Calculated properties

ZnSc2CrO6 (P-1)
functional: r2SCAN+U
crystallographic density Dx: 4.21 g/cc
energy relative to competing phases: 88 meV/atom

Ge3MoN3 (P-1)
functional: r2SCAN meta-GGA
crystallographic density Dx: 6.13 g/cc
energy relative to competing phases: 59 meV/atom
cohesive energy: 4.72 eV per atom
Fermi-level density of states: 0.08 per eV per atom

SrCu3 (R-3m)
functional: r2SCAN meta-GGA
crystallographic density Dx: 5.85 g/cc
cohesive energy: 3.43 eV per atom
Fermi-level density of states: 0.348 per eV per atom

CaMn3Ge (Cm)
functional: r2SCAN meta-GGA
crystallographic density Dx: 4.70 g/cc
energy relative to competing phases: 211 meV/atom
cohesive energy: 3.29 eV per atom
Fermi-level density of states: 0.32 per eV per atom

CsAlSn4S10 (P-1)
functional: r2SCAN+rVV10
crystallographic density Dx: 3.84 g/cc
energy relative to competing phases: 12 meV/atom
cohesive energy: 3.84 eV per atom

Cu3NbO4 (P-1)
functional: r2SCAN meta-GGA
crystallographic density Dx: 5.49 g/cc
energy relative to competing phases: 36 meV/atom
cohesive energy: 5.20 eV per atom

B20 CoSi (P213)
functional: DFT (PBEsol)
crystallographic density Dx: 6.85 g/cc
energy relative to competing phases: -147 meV/atom
Fermi-level density of states: 0.16 per eV per atom
measured: density 6.58 g/cm³

Au2TaF3 (Cm)
functional: r2SCAN meta-GGA
crystallographic density Dx: 9.61 g/cc
energy relative to competing phases: 225 meV/atom
cohesive energy: 4.78 eV per atom
Fermi-level density of states: 0.39 per eV per atom

Mg2MnSnO6 (R-3)
functional: r2SCAN+U+rVV10
crystallographic density Dx: 5.07 g/cc
energy relative to competing phases: 39 meV/atom

Ga2CrO5 (P63/mmc)
functional: r2SCAN+U
crystallographic density Dx: 5.19 g/cc
energy relative to competing phases: 223 meV/atom
Fermi-level density of states: 0.26 per eV per atom

NbVS3 (P-3)
functional: r2SCAN+rVV10
crystallographic density Dx: 4.60 g/cc
energy relative to competing phases: 6 meV/atom
cohesive energy: 5.55 eV per atom
Fermi-level density of states: 0.13 per eV per atom

Hf2Pd (I4/mmm), no spin
functional: r2SCAN meta-GGA
crystallographic density Dx: 13.31 g/cc
cohesive energy: 6.12 eV per atom
Fermi-level density of states: 0.574 per eV per atom

MgMnTa2Se6 (P-1)
functional: r2SCAN+rVV10
crystallographic density Dx: 6.95 g/cc
energy relative to competing phases: 54 meV/atom
cohesive energy: 4.81 eV per atom
Fermi-level density of states: 0.30 per eV per atom

Sc6Ir2B (P21/c)
functional: r2SCAN meta-GGA
crystallographic density Dx: 6.49 g/cc
energy relative to competing phases: 70 meV/atom
cohesive energy: 5.66 eV per atom
Fermi-level density of states: 0.74 per eV per atom

AlHfF7 (P-1)
functional: r2SCAN+rVV10
crystallographic density Dx: 5.51 g/cc
cohesive energy: 5.86 eV per atom

BaPtTe2 (Cmcm)
functional: r2SCAN meta-GGA
crystallographic density Dx: 7.10 g/cc
cohesive energy: 4.15 eV per atom
Fermi-level density of states: 0.082 per eV per atom

Ba2Ag2WTe5 (P1)
functional: r2SCAN meta-GGA
crystallographic density Dx: 6.85 g/cc
energy relative to competing phases: 41 meV/atom
cohesive energy: 3.80 eV per atom
Fermi-level density of states: 0.08 per eV per atom

NaMgSi3N5 (P21)
functional: r2SCAN meta-GGA
crystallographic density Dx: 3.17 g/cc
energy relative to competing phases: 81 meV/atom
cohesive energy: 5.27 eV per atom

SrMo2O6 (P4/mmm)
functional: r2SCAN meta-GGA
crystallographic density Dx: 5.34 g/cc
energy relative to competing phases: 76 meV/atom
cohesive energy: 5.82 eV per atom
Fermi-level density of states: 0.30 per eV per atom

TiIrF5 (P-3m1)
functional: r2SCAN+U
crystallographic density Dx: 4.79 g/cc
energy relative to competing phases: 156 meV/atom

ZrFe2Ge2 (I4/mmm)
functional: r2SCAN meta-GGA
crystallographic density Dx: 7.51 g/cc
energy relative to competing phases: 50 meV/atom
cohesive energy: 4.91 eV per atom
Fermi-level density of states: 0.27 per eV per atom

Ba3Sc2N4 (Pnna)
functional: r2SCAN meta-GGA
crystallographic density Dx: 5.02 g/cc
cohesive energy: 4.90 eV per atom

HoNiPb5 (Cmcm)
functional: r2SCAN meta-GGA
crystallographic density Dx: 11.40 g/cc
energy relative to competing phases: 51 meV/atom
Fermi-level density of states: 0.56 per eV per atom

Ti2Ru2Si (P3m1)
functional: r2SCAN meta-GGA
crystallographic density Dx: 7.80 g/cc
energy relative to competing phases: 47 meV/atom
cohesive energy: 6.17 eV per atom
Fermi-level density of states: 0.14 per eV per atom